DFT results

PBEsol run on 3C-SiC, Fe_{C}, net charge +2 e, 2 unpaired e⁻, Fe relaxed off-site as in an interstitial-vacancy complex (remark: from a small supercell, whose images affect the defect strongly; rough, as it relaxed to another structure than r2SCAN's; that move may be an artifact of one k-point; rough, as its distortion may be an artifact of one k-point; sensitive to a small gap between the defect's levels) finished: minimum principal value of the onsite force-constant tensor Φ_ii of the iron atom = 15.0 eV/Å², on-site force constant of Fe along the intermediate principal axis = 21.8 eV/Å², on-site force constant of Fe along the stiffest direction = 22.5 eV/Å²
r2SCAN run on wurtzite AlN (P6_3mc), Fe_{i}, charge-neutral, N↑ − N↓ = 2 finished: minimum principal value of the onsite force-constant tensor Φ_ii of the iron atom = 11.3 eV/Å², on-site force constant of Fe along the intermediate principal axis = 22.7 eV/Å², on-site force constant of Fe along the stiffest direction = 22.7 eV/Å²
PBEsol run on C (Fd-3m), interstitial Fe, charge -2 (remark: from a small supercell, whose images affect the defect strongly) finished: minimum principal value of the onsite force-constant tensor Φ_ii of the iron atom = 39.3 eV/Å², on-site force constant of Fe along the intermediate principal axis = 55.2 eV/Å², on-site force constant of Fe along the stiffest direction = 78.5 eV/Å²